Calculated properties

vdW-DF3-opt1 run on BaZnPb (No. 194), copper atom occupying a zinc lattice site, site fraction 1/8 finished: substitution energy E_sub = 0.54 eV
r²SCAN run on Au5Ag (No. 123), copper atom occupying a silver lattice site, site fraction 1/4 finished: length of lattice vector a = 2.925 Å, c-axis length = 12.12 Å, average distance from the impurity site to the 12 nearest atoms = 2.853 Å, relative change in volume per atom = -1.231 %
r²SCAN run on BaMgAgGa (No. 160), (11-20)-oriented surface, t_film = 9.4 Å (remark: doubtful: it includes the strain energy of another functional's geometry) finished: surface energy σ = 0.64 J m⁻²
r2SCAN+rVV10 run on ScNi2Sb (No. 194), (10-10)-oriented surface, t_film = 10.9 Å finished: DOS within ~0.2 eV of EF = 0.628 states/eV per atom
PET-OMAD-S (machine-learned potential) run on Ga3NP2 (No. 44) finished: formation energy = -0.35 eV atom⁻¹
LDA run on SrFeRhAs2 (I-4m2), (100) surface, 7.9 Å film finished: magnetic moment = 0.26 μ_B/atom
r²SCAN run on NaAlH4 (No. 88), neutral aluminum-on-sodium antisite, 60-atom supercell, referenced to the pure elements finished: ΔEf = 3.31 eV
r2SCAN+SOC run on V5Ga2Si (No. 69), neutral gallium vacancy defect, 32-atom supercell, referenced to the pure elements (remark: doubtful: it includes the strain energy of another functional's geometry) finished: ΔEf = 2.04 eV
PBEsol run on tetragonal SrTiO3 (I4/mcm), Ir substituting for Ti, 1 in 8 finished: total magnetic moment per cell = 1 Bohr magnetons, maximum local spin moment = 0.457 Bohr magnetons
HSE06 run on Cs3ReO5 (No. 63), sulfur atom occupying an oxygen lattice site (site 3 of 3), site fraction 1/20 (remark: doubtful: the cells may differ in a second way, such as a distortion that only some of them made, so their differences needn't come from the stated change) finished: avg. dopant–NN distance = 2.369 Å
GAM run on SrCu2O2 (I41/amd), Pt substituting for Cu, 1 in 12 (remark: doubtful: it includes the strain energy of another functional's geometry) finished: substitution energy E_sub = 1.05 eV
vdW-DF-cx run on KNa2Sb (No. 225), (110)-oriented surface, t_film = 10.9 Å finished: E_vac − E_VBM = 2.66 eV